DFT results

Calculations on tetragonal CsPbBr2Cl [P4/mmm] (+1.6% equibiaxial strain in (100), other strain components zero) with WC yield a hole mass (harmonic mean over directions) of 0.166 m_e, an energy relative to the unstrained cell of 3.868 meV/atom and a mean in-plane stress, positive in tension of 0.937 GPa. Calculations on tetragonal HfZr2SiO8 [I-4] (+3% shear, axes [001] and [100]) with DFT-PBE yield a hole mass (harmonic mean over directions) of 2.343 m_e, an energy relative to the unstrained cell of -0.229 meV/atom and a shear stress of -0.146 GPa. With DFT-r2SCAN, we obtain for Ba3B2As4 [P212121] (+2% biaxial strain in the (010) plane) a hole mass (harmonic mean over directions) of 2.245 m_e. Calculations on a 2D sheet of gallium selenide (GaSe) with DFT-PBEsol yield a hole mass (harmonic mean over directions) of 3.001 m_e. Calculations on Zr2TiGeO8 [Cm] (at 15 GPa) with DFT-r2SCAN (remark: doubtful) yield a hole mass (harmonic mean over directions) of 5.171 m_e. With DFT-PBEsol, we obtain for rhombohedral Pb3Ge3WO12 [R3] (remark: doubtful) a hole mass (harmonic mean over directions) of 4.178 m_e. Calculations on beta-tetraphosphorus pentasulfide (+0.75% strain applied along the [001] axis) with r²SCAN+D3(BJ) (remark: doubtful) yield a hole mass (harmonic mean over directions) of 2.195 m_e. Calculations on HfZrGe2O8 [C2/m] (+1.5% uniaxial strain along [010], other dimensions held) with DFT-PBE yield a hole mass (harmonic mean over directions) of 1.749 m_e, an energy relative to the unstrained cell of 3.059 meV/atom and a uniaxial stress, positive in tension of 6.148 GPa. With DFT-r2SCAN, we obtain for trigonal PbCdS2 [P3m1] (fixed PbCdSe2 cell) (remark: doubtful) a hole mass (harmonic mean over directions) of 0.910 m_e. Calculations on Mg2TiGeO6 [R3] (on the lattice of Mg2SnGeO6) with DFT-PBE (remark: doubtful) yield a hole mass (harmonic mean over directions) of 2.179 m_e. Calculations on rosiaite-type calcium metaantimonate with DFT (LDA) yield a hole mass (harmonic mean over directions) of 3.073 m_e. With LAK, we obtain for tetragonal HfMoO5 [I4mm] (remark: doubtful) a hole mass (harmonic mean over directions) of 1.562 m_e. Calculations on SrNiSi2O6 [C2/c] (on the lattice of CaNiSi2O6) with DFT-PBEsol (remark: doubtful) yield a hole mass (harmonic mean over directions) of 8.103 m_e. Calculations on monoclinic ordered SnS1.25Se0.75 [Cm] with DFT-PBE (remark: doubtful) yield a hole mass (harmonic mean over directions) of 0.766 m_e. With LDA+U, we obtain for rhombohedral Bi2FeAlO6 [R3] (+3% strain applied along the [0001] axis) (remark: doubtful) a hole mass (harmonic mean over directions) of 2.167 m_e. With DFT-PBEsol, we obtain for alpha-Si3N4 [P31c] (+1% biaxial strain in the (0001) plane) a hole mass (harmonic mean over directions) of 1.326 m_e. Calculations on tetragonal lutetium niobate (LuNbO4) [P-4m2] with DFT-PBE yield a hole mass (harmonic mean over directions) of 1.431 m_e. With r²SCAN+D3(BJ), we obtain for tetragonal LaLuAl2O6 [I-42m] (at a pressure of 3 GPa) a hole mass (harmonic mean over directions) of 1.120 m_e. Calculations on rhombohedral Cs2LiScCl6 [R-3m] with DFT-PBEsol yield a hole mass (harmonic mean over directions) of 1.627 m_e. With revPBE, we obtain for orthorhombic Cs2Pb2Cl3Br3 [Pmm2] a hole mass (harmonic mean over directions) of 0.178 m_e. With DFT-PBEsol, we obtain for orthorhombic Cs2Sn2Cl3Br3 [Pmm2] ((001) in-plane biaxial strain of -1.2%) (remark: doubtful: the gap is so narrow that the bands may be inverted) a hole mass (harmonic mean over directions) of 0.035 m_e. With DFT-r2SCAN, we obtain for Cu2InGaO4 [P2/m] (remark: doubtful) a hole mass (harmonic mean over directions) of 1.082 m_e. Calculations on tetragonal ordered HgCl0.5I0.5 [I4mm] with rev-vdW-DF2 yield a hole mass (harmonic mean over directions) of 0.730 m_e, a shear modulus (Hill average) of 6.48 GPa, a Young's modulus (Hill average) of 17.50 GPa, an elastic constant C11 of 17.43 GPa and an elastic constant C12 of 15.56 GPa. Calculations on tetragonal ordered Sn0.1Si0.9 [I-4] with DFT-PBE yield a hole mass (harmonic mean over directions) of 0.208 m_e.